{"compound": "monoclinic Cu2 Ga1 In1 Mg1 S5", "space_group": "Cm", "method": "DFT-LDA", "remark": "doubtful: it includes the strain energy of another functional's geometry", "mixing energy relative to MgCu2In2S5 and MgCu2Ga2S5 in the Cm structure [meV/atom]": 2.172}